LAK on r2SCAN geometries run on amorphous In-Ga-Zn oxide (In:Ga:Zn = 2:3:1), O atom (bonded to 3 In and 1 Ga; 3.56 Å from the defect) at an O vacancy (charge 0; the missing O was bonded to 2 Ga and 1 Zn; nearest metals Ga at 1.5 Å, Zn at 1.8 Å, In at 2.5 Å, Ga at 3.0 Å and Zn at 3.2 Å) (remark: such values missed their lab check; a learned potential made the glass; the sign means little, as η is near 1) finished: electric quadrupole coupling constant C_Q of the O-17 nucleus = -2.71 MHz
r2SCAN+rVV10 run on substrate-free 1L-SnO with one adsorbed Cl atom (remark: such values missed their lab check) finished: (+/-) CTL above the VBM = 1.24 eV, (+/-) CTL below the CBM = 2.18 eV, ε(+1/-1) − E_vac = -4.61 eV